Compound, Symmetry, System, Functional, Remark, Quadrupole coupling eQVzz/h of ⁹¹Zr [MHz], Net spin on the atom (in its Voronoi cell) [electrons]
monoclinic zirconia, -, "substitutional La on the Zr site, charge +1, spin 1, about C1 symmetry, nucleus: Zr with 7 O at 2.01 to 2.35 Å, 2.13 Å from the atom with the most spin", r2SCAN on HSE06 geometries, "a lower, rearranged state exists", -42.7, -0.013
ordered Hf₀.₅Zr₀.₅O₂, Pc, "complex formed by an O vacancy and an O vacancy, polar orthorhombic phase, Hf and Zr in alternate (001) planes, charge +1, spin 1/2, on the O site with 1 Hf and 2 Zr at a mean 2.11 Å and the O site with 2 Hf and 2 Zr at a mean 2.19 Å, about C1 symmetry, nucleus: Zr with 6 O at 2.10 to 2.21 Å, with the most spin", PBEsol on HSE06 geometries, -, -57.2, 0.237